Computed values

[PBE0-D3(BJ)//ωB97X-D3(BJ)] ionizing electron–Rh(SiH3)(CO)3 collision producing Rh(SiH3)(CO)2 + CO⁺ + 2e in the gas phase (remark: not checked against measurements): thermochemical threshold at 0 K = 15.43 eV
[r2SCAN-D4//ωB97X-D3(BJ)] the gas-phase ion-pair formation e⁻ + LaCl2(NHMe) → LaCl(NHMe)⁺ + Cl⁻ + e⁻ (remark: not checked against measurements): thermochemical threshold at 0 K = 7.04 eV
[B2GP-PLYP-D3(BJ)//ωB97X-D3(BJ)] dissociative electron capture by Ni(PF3)4 in the gas phase giving Ni(PF3)3 + PF3⁻ (remark: not checked against measurements): thermochemical threshold at 0 K = 2.35 eV
[B2GP-PLYP-D3(BJ)//ωB97X-D3(BJ)] the gas-phase ion-pair formation e⁻ + n-C6H14 → CH3CH2CH2CH2CH2⁺ (rearranged) + CH3⁻ + e⁻, parent molecule: hexane (remark: not checked against measurements): thermochemical threshold at 0 K = 10.64 eV
[PBE0-D3(BJ)//ωB97X-D3(BJ)] reaction AlH2(NH2)(g) + e⁻ → AlH(NH2)(g) + H⁻(g) (remark: not checked against measurements): thermochemical threshold at 0 K = 2.85 eV
[r2SCAN-D4//ωB97X-D3(BJ)] gas-phase dissociative electron attachment e⁻ + WF5(NEtMe) → WF4(NEtMe) + F⁻ (remark: not checked against measurements): thermochemical threshold at 0 K = 1.56 eV
[ωB97M-V//ωB97X-D3(BJ)] gas-phase dissociative electron attachment e⁻ + AlHMeCl → AlHMe + Cl⁻ (remark: not checked against measurements): thermochemical threshold at 0 K = 1.71 eV
[PBE0-D3(BJ)//ωB97X-D3(BJ)] gas-phase dissociative electron attachment e⁻ + FeCp(SiH3)(CO) → Fe(SiH3)(CO)⁻ + Cp (remark: not checked against measurements; the double hybrid and the other functionals disagree): thermochemical threshold at 0 K = 1.89 eV
[B2GP-PLYP-D3(BJ)//ωB97X-D3(BJ)] POBr⁻ + O dissociation channel of electron attachment to an isolated PO2Br molecule (remark: not checked against measurements): thermochemical threshold at 0 K = 3.32 eV
[r2SCAN-D4//ωB97X-D3(BJ)] the gas-phase dissociative electron attachment e⁻ + Au(OH) → Au + OH⁻ (remark: not checked against measurements): thermochemical threshold at 0 K = 0.87 eV
[ωB97M-V//ωB97X-D3(BJ)] gas-phase dissociative ionization e⁻ + Zr(NEt2) → Zr⁺ + NEt2 + 2 e⁻ (remark: not checked against measurements; a ground state's spin is unsure; an atom's spin-orbit lowering may be too small): thermochemical threshold at 0 K = 9.93 eV
[r2SCAN-D4//ωB97X-D3(BJ)] the gas-phase dissociative electron attachment e⁻ + RhO(OH)2 → Rh(OH)2⁻ + O (remark: not checked against measurements): thermochemical threshold at 0 K = 2.60 eV
[ωB97M-V//ωB97X-D3(BJ)] reaction POCl3(g) + e⁻ → PCl3(g) + O⁻(g) (remark: not checked against measurements): thermochemical threshold at 0 K = 3.70 eV
[ωB97M-V//ωB97X-D3(BJ)] the gas-phase dissociative electron attachment e⁻ + AsOBr3 → AsBr3 + O⁻ (remark: not checked against measurements): thermochemical threshold at 0 K = 1.44 eV
[B2GP-PLYP-D3(BJ)//ωB97X-D3(BJ)] Cl⁺ fragment ion production via e⁻ + SiClBr2 → SiBr2 + Cl⁺ + 2e⁻ in the gas phase (remark: not checked against measurements): thermochemical threshold at 0 K = 15.75 eV
[r2SCAN-D4//ωB97X-D3(BJ)] the gas-phase ion-pair formation e⁻ + MoCl5(NMe3) → MoCl4(NMe3)⁺ + Cl⁻ + e⁻ (remark: not checked against measurements): thermochemical threshold at 0 K = 6.19 eV
[ωB97M-V//ωB97X-D3(BJ)] gas-phase dissociative electron attachment e⁻ + Sc(OMe)2 → Sc(OMe)⁻ + OCH3 (remark: not checked against measurements): thermochemical threshold at 0 K = 4.05 eV
[PBE0-D3(BJ)//ωB97X-D3(BJ)] the gas-phase dissociative electron attachment e⁻ + CuHF → CuF + H⁻ (remark: not checked against measurements): thermochemical threshold at 0 K = 1.35 eV
[PBE0-D3(BJ)//ωB97X-D3(BJ)] O2CH⁻ formation via Ag atom loss upon electron attachment to gas-phase Ag(O2CH) (remark: not checked against measurements): thermochemical threshold at 0 K = -0.46 eV
[r2SCAN-D4//ωB97X-D3(BJ)] gas-phase dissociative ionization e⁻ + Bi(OMe) → Bi + OCH3⁺ (rearranged) + 2 e⁻ (remark: not checked against measurements): thermochemical threshold at 0 K = 9.53 eV
[CCSD(T)//ωB97X-D3(BJ)] the gas-phase dissociative electron attachment e⁻ + MoO2(NH2) → MoO(NH2) + O⁻ (remark: not checked against measurements; some of this molecule's thresholds have a large triples correction): thermochemical threshold at 0 K = 5.29 eV
[CCSD(T)//ωB97X-D3(BJ)] dissociative electron capture by RuF3(NH2) in the gas phase giving RuF3 + NH2⁻ (remark: not checked against measurements; a ground state's spin is unsure): thermochemical threshold at 0 K = 1.78 eV
[PBE0-D3(BJ)//ωB97X-D3(BJ)] reaction NH2OH(g) + e⁻ → NH2⁺(g) + OH⁻(g) + e⁻, parent molecule: hydroxylamine (remark: not checked against measurements): thermochemical threshold at 0 K = 12.11 eV
[B2GP-PLYP-D3(BJ)//ωB97X-D3(BJ)] the gas-phase dissociative electron attachment e⁻ + CF3CHF → CF3CF⁻ + H, parent molecule: 1,2,2,2-tetrafluoroethyl radical (remark: not checked against measurements): thermochemical threshold at 0 K = 2.29 eV